Ra2Pd2CuTl [Cm, No. 8] / DFT-r2SCAN / magnetic moment: 0.00 μB per atom
Sr2MnFeO6 [P63/mmc, No. 194] / r²SCAN+U (remark: the magnetic order is undecided) / magnetic moment: 0.00 μB per atom
BeGa2O4 [I-42d] / DFT-r2SCAN / magnetic moment: 0.00 μB per atom
AcPt3Al2 [P6/mmm, No. 191] / DFT-PBE / magnetic moment: 0.00 μB per atom
CsFeF4 [P4/mmm] / DFT-r2SCAN / magnetic moment: 0.00 μB per atom
FeNbO4 [C2/m] / r²SCAN+U / magnetic moment: 0.00 μB per atom
BaNiGe [Pnma, No. 62] / DFT-r2SCAN / magnetic moment: 0.00 μB per atom
antiperovskite K3OBr / DFT-r2SCAN / magnetic moment: 0.00 μB per atom
Na2MoO4 [Fd-3m] / r²SCAN+U / magnetic moment: 0.00 μB per atom
CaMg2Sb2 [P-3m1] / r²SCAN+rVV10 / magnetic moment: 0.00 μB per atom
ZrO(TeO3) [P21/c, No. 14] / r²SCAN+D4 / magnetic moment: 0.00 μB per atom
KHgF3 [R3m] / DFT-r2SCAN / magnetic moment: 0.00 μB per atom